First-principles data

RhCl(PF3)2* dissociation into RhCl(PF3)* and PF3* on Rh(111) with 5.1 preadsorbed C2H5 per nm² (supercell area of 1.57 nm²) was studied in harmonic transition-state theory on optB88-vdW//rev-vdW-DF2 (remark: the same calculation in rev-vdW-DF2 missed its lab check on clean surfaces' barriers; may be too fast, as any rise to the separated fragments isn't counted), where its log10(kf/s⁻¹) at 200 °C equals 10.1, its log10(kf/s⁻¹) at 300 °C equals 10.5, its log10(kf/s⁻¹) at 400 °C equals 10.8 and its base-10 logarithm of the reaction probability per incident gas molecule at 300 °C, if not blocked by the layer equals 0.0.
Within harmonic transition-state theory on rev-vdW-DF2, SiBr* → Br* + Si* on Si-precovered Mo(110) (14.3 Si atoms/nm²) (supercell area of 1.12 nm²) (remark: this method missed its lab check on clean surfaces' barriers; the surface itself rearranges; a lower path, on which other bonds change too, may exist) is found to have a log10(kf/s⁻¹) at 200 °C of 5.6, a log10(kf/s⁻¹) at 300 °C of 6.8 and a log10(kf/s⁻¹) at 400 °C of 7.7.